Simulation summary

When the Ta-Nb-Ru-Co compound TaNbRu3Co3 (space group P4mm) is calculated with SevenNet-0 (machine-learned potential), the volume is 13.5 Å^3/atom.